Calculated properties

When a Ga vacancy near the interface of an Al$_{2}$SiO$_{5}$ layer on a GaN(0001) substrate (d = 3.5 Å from interface 1 into GaN, (0001) Ga-face of GaN abutting Al$_{2}$SiO$_{5}$, NN: 4 N) is calculated with r2SCAN meta-GGA (remark: one site in one model; the defect moves or rebonds away from this site; includes a wider rearrangement of the stack; not converged with the cell's size; the same calculation in HSE06 missed its lab check), the transition level above valence band of GaN (+3/+2) is 0.94 eV and the transition level above valence band of GaN (+2/-2) is 1.36 eV. When a near-interface H interstitial at HfO$_{2}$ on GaN(0001) (z = 2.4 Å into the GaN from interface 2, GaN N face (000$\bar{1}$) against HfO$_{2}$, coordination 1 N (q = +1) and 3 Ga (q = -1)) is calculated with HSE06 hybrid DFT (remark: one site in one model; one charge is only metastable; its depth differs with its charge; this method missed its lab check), the transition level above valence band of GaN (+1/0) is 5.54 eV, the transition level below conduction band of GaN (+1/0) is -2.33 eV, the transition level above valence band of amorphous HfO2 (+1/0) is 6.20 eV, the transition level below conduction band of amorphous HfO2 (+1/0) is -0.65 eV, the transition level above valence band of GaN (+1/-1) is 3.51 eV and the transition level below conduction band of GaN (+1/-1) is -0.29 eV. We ran TASK on V_N near the interfaces of Si$_{3}$N$_{4}$ on polar-terminated GaN (depth 3.9 Å in the GaN, Ga-polar (0001) face against Si$_{3}$N$_{4}$, interface 1) (remark: one site in one model; a metastable level in HSE06; the same calculation in HSE06 missed its lab check) and found that its transition level above valence band of GaN (+3/+2) is 0.04 eV. We ran HISS on interstitial H near the interface of SiO2 on the polar faces of GaN (1.5 Å into the amorphous SiO2 from interface 1, the Ga face, (0001), of GaN against SiO2, bonded to 1 O at charge +1, bonded to 1 Ga at charge -1) (remark: one site in one model; a metastable level in HSE06; the H stays a proton, with its electrons on the stack's own atoms; the same calculation in HSE06 missed its lab check) and found that its transition level above valence band of GaN (+1/0) is 3.45 eV and its transition level above valence band of GaN (0/-1) is 2.50 eV. When substitutional N on the O site near the interface of Al$_{2}$O$_{3}$ on GaN(0001) (Al$_{2}$O$_{3}$/GaN interface #2 (N-polar, (000$\bar{1}$)), 1.1 Å on the amorphous Al$_{2}$O$_{3}$ side, bonded to 3 Al) is calculated with HSE06 hybrid DFT (remark: one site in one model; this method missed its lab check), the transition level above valence band of GaN (+1/0) is 0.62 eV, the transition level below conduction band of GaN (+1/0) is 2.59 eV, the transition level above valence band of amorphous Al2O3 (+1/0) is 1.95 eV, the transition level below conduction band of amorphous Al2O3 (+1/0) is 3.49 eV, the transition level above valence band of GaN (0/-1) is 1.92 eV and the transition level below conduction band of GaN (0/-1) is 1.29 eV.